Computed values

atomic N adsorbed on Rh(111) precovered with 6.0 N per nm², 1.01 nm² cell | rev-vdW-DF2 (remark: the layer rearranges into a lower form than its reference) | shortest bond from adsorbate N to surface Rh 1.85 Å
adsorbed NO on Al/Rh-terminated RhAl(110) | rev-vdW-DF2 | shortest bond from adsorbate N to surface Rh 2.03 Å | N-O bond length within the adsorbate 1.19 Å